Calculated properties

According to r2SCAN shifted to the HSE06 gap, scheelite-type europium(II) tungstate has a theoretical energy difference ΔE (absorption onset minus band gap) of 0.07 eV, a direct absorption onset at α = 10 μm⁻¹ of 1.82 eV, a direct optical absorption coefficient α at λ = 589 nm of 33 per μm and a limiting efficiency of a 0.5-micrometre-thick solar cell based on the direct absorption spectrum of 25.1 %.

At the r²SCAN level, tetragonal MgTlKF4 [I4mm, tetragonal] shows a m_h* (ab plane) of 0.79 m0.

At the r2SCAN+U shifted to the HSE06 gap level, La2CuFeO6 [P21/c] shows a refractive index along a* (λ = 589 nm) of 3.83, a refractive index at 589 nm for light polarized along c of 3.81 and a refractive index along the b axis at 589 nm of 4.23.

At the r2SCAN+rVV10 level, monoclinic In2BiCaTe4 [P2/m, monoclinic] shows a shortest Ca–Te bond length of 3.16 Å, a shortest Bi–Te bond length of 3.17 Å and a shortest In–Te bond length of 3.17 Å.

At the HSE level, triclinic VSc2CaO6 [P1, triclinic] shows a theoretical E_gap of 3.05 eV.

At the r²SCAN level, cubic Al2NiFe [Fm-3m, cubic] shows a lightness (L*) of 78, a CIELAB red-green coordinate a* of 3, a CIE 1976 b* coordinate of 9 and a CIELAB chroma of 10.

According to r²SCAN, monoclinic AgPbSe2O6 [C2/c, monoclinic] has a number of electrons in occupied 4p states per Se atom of 2.1, a Se 4p-band center vs. VBM (occupied states) of -5.26 eV, a number of electrons in occupied 2p states per O atom of 4.9 and an O 2p-band center vs. VBM (occupied states) of -3.22 eV.

At the r²SCAN level, orthorhombic SnCa7Ge2N2 [Cmmm, orthorhombic] shows a number of electrons in occupied 5s states per Sn atom of 1.7, an occupied Sn 5s band center relative to the Fermi level of -6.56 eV, a number of electrons in occupied 5p states per Sn atom of 4.4, an occupied Sn 5p band center relative to the Fermi level of -0.99 eV, a number of electrons in occupied 4s states per Ge atom of 1.7 and an occupied Ge 4s band center relative to the Fermi level of -8.04 eV.

At the r2SCAN+rVV10 level, monoclinic CaTlGeBr5 [C2/c, monoclinic] shows a number of electrons in occupied 4p states per Br atom of 5.5 and a Br 4p-band center vs. VBM (occupied states) of -2.00 eV.

At the r²SCAN level, La3Rh2In4 [P-6] shows a number of electrons in occupied 5d states per La atom of 2.2, an occupied La 5d band center relative to the Fermi level of -2.09 eV, a number of electrons in occupied 4f states per La atom of 0.2, an occupied La 4f band center relative to the Fermi level of -1.51 eV, a number of electrons in occupied 4d states per Rh atom of 8.4 and an occupied Rh 4d band center relative to the Fermi level of -2.14 eV.

According to r2SCAN+rVV10 shifted to the HSE06 gap, C9H17NO2 [P-1] has a refractive index at 589 nm for light polarized at 39° to b of 1.56, a n (λ = 589 nm, E at 50° to c) of 1.59 and a refractive index at 589 nm in a direction 28° from the a axis of 1.63.

At the r2SCAN+rVV10 level, orthorhombic C7H7I2N [Pbcn, orthorhombic] shows an EFG V_zz (N) of -9.42 ×10²¹ V/m², a N-site field-gradient asymmetry parameter of 0.07, an unsigned quadrupole coupling constant (QCC) of N of 4.65 MHz, a max. NQR freq. (N) of 3.57 MHz, an EFG V_zz (I) of 107 ×10²¹ V/m² and an I-site field-gradient asymmetry parameter of 0.13.

At the r²SCAN level, monoclinic RhHfY [C2/m, monoclinic] shows a D(E_F) with spin-orbit interaction of 0.64 per eV per atom and an E_coh (SOC) of 5.75 eV/atom.

According to r²SCAN, orthorhombic Ca10Sr2Ba [Fmmm, orthorhombic] has a formation energy per atom of 0.09 eV/atom.

According to r²SCAN, cubic Zr6ScN8 [Fm-3m, cubic] has an average QTAIM atomic volume of Sc of 8.1 Å3, an average QTAIM atomic volume of Zr of 11.2 Å3 and an average QTAIM atomic volume of N of 13.9 Å3.

At the r²SCAN level, monoclinic Co3Er2Si5 [C2/c, monoclinic] shows a shortest Co–Si bond length of 2.23 Å and a shortest Er–Si bond length of 2.83 Å.

At the r2SCAN+U+rVV10 shifted to the HSE06 gap level, monoclinic Mn5NiO12 [C2/m, monoclinic] shows a RI (λ = 589 nm, ⊥ ab plane) of 2.31, a refractive index along the b axis at 589 nm of 2.95 and a refractive index along the a axis at 589 nm of 2.95.

According to r²SCAN, orthorhombic Sn4RhBa [Cmcm, orthorhombic] has a Re ε_r at 633 nm wavelength of -8.0 and an optical dielectric constant (imaginary part, 633 nm) of 19.

According to r²SCAN, monoclinic CeLiKO3 [P2_1/m, monoclinic] has a shortest Li–O bond length of 1.89 Å, a shortest Ce–O bond length of 2.14 Å and a shortest K–O bond length of 2.78 Å.

At the r2SCAN + SOC level, tetragonal AuRbO [I4/mmm, tetragonal] shows a SOC-corrected r2SCAN band gap of 1.73 eV.

At the r²SCAN level, Ba2Sr6PdAu [Fm-3m] shows a Re ε_r at 633 nm wavelength of -5.9 and an optical dielectric constant (imaginary part, 633 nm) of 9.3.

According to HSE, hexagonal phosphorus triiodide (PI3) [P6_3, hexagonal] has a theoretical smallest direct band-gap energy E_g,dir of 2.75 eV, a theoretical band gap with SOC of 2.56 eV and a theoretical E_g^dir (with SOC) of 2.56 eV.

According to r2SCAN+rVV10, monoclinic Ag3TeSe2 [C2/m, monoclinic] has an interband imaginary permittivity ε″ at 0.5 eV of 33, an interband imaginary permittivity ε″ at 0.75 eV of 19, an interband imaginary permittivity ε″ at 1 eV of 13, an interband imaginary permittivity ε″ at 1.25 eV of 8.9, an interband imaginary permittivity ε″ at 1.5 eV of 8.5 and an interband imaginary permittivity ε″ at 2 eV of 8.2.

At the r2SCAN + SOC level, orthorhombic GaPt6Ni5 [Cmmm, orthorhombic] shows a MAE/V of 1.18 MJ/m³, an anisotropy energy E_ani of 0.24 meV per magnetic atom, a μ₀H_a of 6.7 T, a magnetic hardness parameter √(K/(μ₀M_s²)) of 2.74, an upper limit of the energy product of 39 kJ/m³ and a spin-only saturation magnetization μ₀M_s of 0.44 T.